According to r2SCAN meta-GGA, C2TaV2 [Cmc2_1] has a reflectance at 589 nm of 56.80 %, a refractive index at 589 nm of 3.246, an extinction coefficient at 589 nm of 3.468, a refractive index at 193 nm of 2.201 and an extinction coefficient at 193 nm of 2.414.
At the rev-vdW-DF2 level, GeO5Sc2Sn [P3m1] shows a reflectance at 589 nm of 23.97 %, a refractive index at 589 nm of 2.764, an extinction coefficient at 589 nm of 0.612, a refractive index at 193 nm of 1.944 and an extinction coefficient at 193 nm of 1.931.
At the GGA-PBEsol level, NiPbPrRhSb [P4/nmm] shows a reflectance at 589 nm of 51.24 %, a refractive index at 589 nm of 2.714, an extinction coefficient at 589 nm of 2.910, a refractive index at 193 nm of 1.522 and an extinction coefficient at 193 nm of 2.118.
According to HSE06 hybrid DFT, Mg7MnO8 [P4/mmm] (+1% uniaxial strain along [110], other dimensions held) has a reflectance at 589 nm of 6.169 %, a refractive index at 589 nm of 1.661, an extinction coefficient at 589 nm of 0.000, a refractive index at 193 nm of 1.878 and an extinction coefficient at 193 nm of 0.042.
At the r2SCAN+D3(BJ) level, Br7STa3 [Cm] (+1.5% uniaxial strain along [010]) shows a reflectance at 589 nm of 23.69 %, a refractive index at 589 nm of 2.889, an extinction coefficient at 589 nm of 0.135, a refractive index at 193 nm of 2.510 and an extinction coefficient at 193 nm of 1.145.
At the GGA-PBEsol level, Co2LiZr2 [Immm] (-3% uniaxial strain along [010], other dimensions held) shows a reflectance at 589 nm of 53.74 %, a refractive index at 589 nm of 3.251, an extinction coefficient at 589 nm of 3.168, a refractive index at 193 nm of 0.789 and an extinction coefficient at 193 nm of 2.178.
According to r2SCAN-L, AgAu2Cu2In [P-6m2] has a reflectance at 589 nm of 46.27 %, a refractive index at 589 nm of 1.953, an extinction coefficient at 589 nm of 2.412, a refractive index at 193 nm of 1.313 and an extinction coefficient at 193 nm of 1.529.
At the r2SCAN meta-GGA level, Br5ClRb2Sn [I4mm] shows a reflectance at 589 nm of 10.94 %, a refractive index at 589 nm of 1.988, an extinction coefficient at 589 nm of 0.010, a refractive index at 193 nm of 1.895 and an extinction coefficient at 193 nm of 0.728.
According to MS0, Ta2MoS2Se4 [P3m1] has a reflectance at 589 nm of 32.38 %, a refractive index at 589 nm of 3.563, an extinction coefficient at 589 nm of 0.506, a refractive index at 193 nm of 2.108 and an extinction coefficient at 193 nm of 2.364.
At the r2SCAN meta-GGA level, cubic perovskite lanthanum cobaltite shows a reflectance at 589 nm of 30.21 %, a refractive index at 589 nm of 1.537, an extinction coefficient at 589 nm of 1.540, a refractive index at 193 nm of 2.269 and an extinction coefficient at 193 nm of 1.098.
At the SG4 level, MgCd2Zn2O5 [C2221] shows a reflectance at 589 nm of 13.80 %, a refractive index at 589 nm of 2.056, an extinction coefficient at 589 nm of 0.450, a refractive index at 193 nm of 2.003 and an extinction coefficient at 193 nm of 0.630.
At the r2SCAN meta-GGA level, Al3Cu2Ni [P4/mmm] (on the lattice of Ru2NiAl3) shows a reflectance at 589 nm of 65.46 %, a refractive index at 589 nm of 2.878, an extinction coefficient at 589 nm of 4.277, a refractive index at 193 nm of 1.190 and an extinction coefficient at 193 nm of 2.235.
At the TM level, body-centered tetragonal indium (+1% uniaxial strain along [001]) shows a reflectance at 589 nm of 91.48 %, a refractive index at 589 nm of 0.921, an extinction coefficient at 589 nm of 6.289, a refractive index at 193 nm of 0.086 and an extinction coefficient at 193 nm of 1.803. Experiment gives unstrained In (I4/mmm) a refractive index of 1.03 (at 633 nm).
According to GGA-PBEsol, AgIn2Mg2PdZr2 [P-4m2] has a reflectance at 589 nm of 47.78 %, a refractive index at 589 nm of 2.971, an extinction coefficient at 589 nm of 2.644, a refractive index at 193 nm of 1.056 and an extinction coefficient at 193 nm of 2.538.
At the SOGGA11 level, AuIn3Zr2 [R-3m] (on the lattice of Zr2AuAl3) shows a reflectance at 589 nm of 46.89 %, a refractive index at 589 nm of 3.033, an extinction coefficient at 589 nm of 2.565, a refractive index at 193 nm of 1.352 and an extinction coefficient at 193 nm of 2.725.
At the r2SCAN meta-GGA level, As3In4N [Pmm2] shows a reflectance at 589 nm of 33.18 %, a refractive index at 589 nm of 3.416, an extinction coefficient at 589 nm of 0.973, a refractive index at 193 nm of 1.543 and an extinction coefficient at 193 nm of 2.329.
According to GGA-PBEsol, Al2CoIr [I4/mmm] (on the lattice of CoNiAl2) has a reflectance at 589 nm of 53.52 %, a refractive index at 589 nm of 2.542, an extinction coefficient at 589 nm of 3.054, a refractive index at 193 nm of 2.510 and an extinction coefficient at 193 nm of 1.457.
According to HSE06+BSE, YGaCO [P63mc] has a reflectance at 589 nm of 24.87 % and a refractive index at 589 nm of 2.989.
At the r2SCAN meta-GGA level, 18R-zinc sulfide shows a reflectance at 589 nm of 18.18 %, a refractive index at 589 nm of 2.487, a refractive index at 193 nm of 3.160 and an extinction coefficient at 193 nm of 1.994. Measurements on ZnS (phase not stated) find a refractive index of 2.356 (Ag-activated).
At the GGA-PBEsol level, Y2Zn17 [R-3m] (+1.2% biaxial strain in the (0001) plane) shows a reflectance at 589 nm of 63.14 %, a refractive index at 589 nm of 4.274, an extinction coefficient at 589 nm of 4.309, a refractive index at 193 nm of 0.420 and an extinction coefficient at 193 nm of 2.114.
At the r2SCAN meta-GGA level, CaIrNi [Imma] shows a reflectance at 589 nm of 64.79 %, a refractive index at 589 nm of 2.361, an extinction coefficient at 589 nm of 3.940, a refractive index at 193 nm of 1.364 and an extinction coefficient at 193 nm of 1.733.
At the HSE06 hybrid DFT level, magnesium aluminate spinel [Fd-3m] (+0.75% uniaxial strain along [111]) shows a reflectance at 589 nm of 5.819 %, a refractive index at 589 nm of 1.636, an extinction coefficient at 589 nm of 0.000, a refractive index at 193 nm of 1.792 and an extinction coefficient at 193 nm of 0.000. Experimentally, unstrained MgAl2O4 (spinel, Fd-3m) has a refractive index of 1.717 (at 589 nm, natural gem spinel).
At the r2SCAN-L level, MgO10 [P4/mmm] shows a reflectance at 589 nm of 94.66 %, a refractive index at 589 nm of 0.060, an extinction coefficient at 589 nm of 1.846, a refractive index at 193 nm of 1.065 and an extinction coefficient at 193 nm of 0.560.
According to HSE06 hybrid DFT, Ca3Ga2O6 [I4/mmm] (+2% uniaxial strain along [100], other dimensions held) has a reflectance at 589 nm of 9.460 %, a refractive index at 589 nm of 1.888, an extinction coefficient at 589 nm of 0.000, a refractive index at 193 nm of 2.159 and an extinction coefficient at 193 nm of 0.239.
According to GGA-PBEsol, CrRuFeGa [F-43m] has a reflectance at 589 nm of 65.99 %, a refractive index at 589 nm of 4.686, a refractive index at 193 nm of 1.032 and an extinction coefficient at 193 nm of 1.917.
At the GGA-PBEsol level, CoNiRe6 [P-6m2] shows a reflectance at 589 nm of 65.62 % and a refractive index at 193 nm of 1.211.
According to GGA-PBEsol, Cs2F2I4Ti [C2/m] has a reflectance at 589 nm of 12.75 %, a refractive index at 589 nm of 2.105, an extinction coefficient at 589 nm of 0.094, a refractive index at 193 nm of 2.026 and an extinction coefficient at 193 nm of 0.997.
At the DFT-LDA level, Br3Cd3Sb [Pm-3m] shows a reflectance at 589 nm of 30.38 %, a refractive index at 589 nm of 2.850, an extinction coefficient at 589 nm of 1.246, a refractive index at 193 nm of 1.418 and an extinction coefficient at 193 nm of 1.127.
According to DFT-LDA, germanium selenide [I4/mmm] has a reflectance at 589 nm of 67.68 %, a refractive index at 589 nm of 3.971, an extinction coefficient at 589 nm of 4.944, a refractive index at 193 nm of 1.270 and an extinction coefficient at 193 nm of 1.153. As measured, GeSe (Pnma) has a refractive index of 4.25 (at 589 nm).
According to r2SCAN meta-GGA, BaGaO8P2 [C2/m] has a reflectance at 589 nm of 2.795 %, a refractive index at 589 nm of 1.353, an extinction coefficient at 589 nm of 0.176, a refractive index at 193 nm of 1.809 and an extinction coefficient at 193 nm of 0.002.
At the r2SCAN meta-GGA level, β-mercury sulfide (+2.4% uniaxial strain along [110]) shows a reflectance at 589 nm of 26.38 %, a refractive index at 589 nm of 2.934, an extinction coefficient at 589 nm of 0.682, a refractive index at 193 nm of 1.822 and an extinction coefficient at 193 nm of 1.432. Experimentally, unstrained HgS (F-43m) has a refractive index of 3.37 (at 589 nm, 4-coordinate polymorph).
According to HSE06+BSE, Be2MgS3 [Cc] has a reflectance at 589 nm of 16.80 % and a refractive index at 589 nm of 2.389.